GGA-PBEsol predicts that a (11-20)-oriented slab of LuLa (thickness ≈ 11 Å, Ca substituted for the outermost La) has a mean nearest-neighbour distance of 3.345 angstrom, a vertical distance between the top and bottom atoms of 9.585 angstrom and a separation between a replacement atom and the closest atom in the rest of the thin film of 3.616 angstrom.
r²SCAN gives Na8IrPtO8 (P4/m, no. 83) (remark: doubtful: a missing or small moment may come from starting with too little spin, or none) an electronic density of states near the Fermi level (within about 0.4 eV) of 0.733 states/eV per atom.
r²SCAN gives the (001) surface of TiNbN2 (I41/amd) (6.4 Å film) an electronic density of states near the Fermi level (within about 0.2 eV) of 0.491 states/eV per atom.
LDA predicts that TaNbO5 (Pmc2_1, no. 26) has a computed max. energy gap near EF of 2.610 eV and a computed E_LUMO − E_HOMO of 2.610 eV.
WC predicts that KLi (Pm-3m, no. 221) has an electronic density of states near the Fermi level (within about 0.4 eV) of 0.647 states/eV per atom.
MACE-MPA-0 (machine-learned potential) gives Cu2InAlO4 (P-3m1, no. 164) a mean atomic volume of 12.3 Å³ per atom.
GGA-PBEsol predicts that ZrNi4As2 (P4_2/mnm, no. 136) has a mean atomic volume of 13.0 Å³ per atom.
LDA gives Sr7Mg (P-6m2, no. 187) (remark: doubtful) an electronic density of states near the Fermi level (within about 0.4 eV) of 1.020 states/eV per atom.
LDA gives RuCoGeSi(001) surface (P2_1, no. 4) (d_slab = 9.4 Å) (remark: doubtful) a work function φ of 4.74 eV.
r²SCAN+rVV10 predicts that W incorporated on the Re sublattice in cubic rhenium trioxide (1/8 substitution) (remark: doubtful: it includes the strain energy of another functional's geometry) has a substitution energy E_sub of -2.62 eV.
PW91 predicts that MgZnO2(100) surface (Pmn2_1, no. 31) (d_slab = 9.8 Å) (remark: doubtful: it includes the strain energy of another functional's geometry) has a surface formation energy of 1.31 J/m2.
GGA-PBE gives TiSnSe4(110) surface (Imma, no. 74) (d_slab = 5.2 Å) (remark: doubtful: it includes the strain energy of another functional's geometry) a surface formation energy of 0.20 J/m2.
r²SCAN+rVV10 gives a (11-20)-oriented slab of Ga2NAs (around 7 Å in thickness, indices relative to the ordered structure's axes, outermost As exchanged for P) a CBM depth below vacuum of 4.43 eV.
r²SCAN gives Pb incorporated on the Al sublattice (12-fold site) in IrCuAl2 (Cmme, no. 67) (1/16 substitution) an electronic density of states near the Fermi level (within about 0.4 eV) of 0.138 states/eV per atom.
GGA-PBE predicts that a (100)-oriented slab of NbMnGe4 (approximately 8 Å in thickness, {001}-oriented in the parent tetragonal frame, tin in place of the outermost germanium) has a net magnetic moment μ of 0.34 μB per atom.
PBE+D3(BJ) gives a sheet of TiSnS4 (P2/m) (2 layers) (remark: doubtful) a work function φ of 6.35 eV.
LDA gives hcp cobalt(0001) surface (P6_3/mmc, no. 194) (d_slab = 14.1 Å) a work function φ of 5.01 eV. When the (0001) surface of Co (P63/mmc) is measured, the work function is 5.2 eV (single crystal, (0001) face, angle-resolved photoemission).
LDA gives an isolated sheet of rhombohedral graphite (carbon) (1-layer) (remark: doubtful: the reference from which the result counts may be unsound) a cleavage energy Ecl of 0.14 J/m2.
r²SCAN gives the (100) surface of YRh2Ge2 (I4/mmm) (6.1 Å film) a work function φ of 4.20 eV.
r²SCAN gives a neutral C monovacancy (6-fold site) in rhombohedral aluminum carbide (49-atom simulation cell, +1.5% equibiaxial strain parallel to (0001)) a total magnetization of the cell of 2 μB and a maximum site-projected spin moment of 0.060 μB.
PET-OMat-S (machine-learned potential) gives orthorhombic GeS (Pnma) (remark: doubtful: it includes the strain energy of another functional's geometry) an E_form of -0.26 eV/atom. In the lab, it shows a formation enthalpy of -69 kJ/mol, or -0.358 eV/atom (orthorhombic).
GGA-PBEsol predicts that Co4Pd3 (C2/m, no. 12) has a mean atomic volume of 12.4 Å³ per atom.
GGA-PBEsol gives the (100) surface of MoSi2-type FeAl2 (I4/mmm) (4.5 Å film) (remark: doubtful) a work function φ of 4.30 eV.
PBE+D3(BJ) gives Sb incorporated on the Te sublattice in Sn2S3Te (P3m1, no. 156) (1/4 substitution) an a of 3.716 angstrom, a c of 12.10 angstrom, an average distance from the impurity site to the 3 nearest atoms of 2.984 angstrom and a relative change in volume per atom of -0.556 %.